Q: What does HSE06 give for BiVO2F6 (Amm2, orthorhombic)?
A: The calculated E_g^dir is 3.61 eV and the calculated fundamental gap including spin–orbit effects is 3.42 eV.

Q: What does HSE06 give for magnetoplumbite-type SrGa12O19?
A: The V/N is 10.4 Å³/atom.

Q: What does r2SCAN+rVV10 give for AgRh2O4 (R-3m, rhombohedral)?
A: The bulk modulus B is 108 GPa.

Q: What does r2SCAN give for ZnGeP2 (P-4m2)?
A: The E_f is -0.26 eV atom⁻¹.
As measured, ZnGeP2 (I-42d) has a formation enthalpy of -96.7 kJ/mol.